First-principles data

According to DFT (r2SCAN), CaSr4O5 [C2/m] has a hole effective mass mh* harmonically averaged over directions of 0.887 m_e.

According to hybrid DFT (HSE06), cubic perovskite BaSiO3 (remark: doubtful) has a hole effective mass mh* harmonically averaged over directions of 0.643 m_e.

According to DFT (PBEsol), B2PAs [R3m, no. 160] (+2.4% (10-10) biaxial strain, out-of-plane dimension fixed) has a hole effective mass mh* harmonically averaged over directions of 0.257 m_e, an energy difference ΔE with respect to the unstrained lattice of 17.38 meV/atom and a mean biaxial stress (tension positive) of 8.866 GPa.

According to r2SCAN+D4, C2Br3N [Cmc2_1, no. 36] (under 3 GPa pressure) has a hole effective mass mh* harmonically averaged over directions of 1.253 m_e.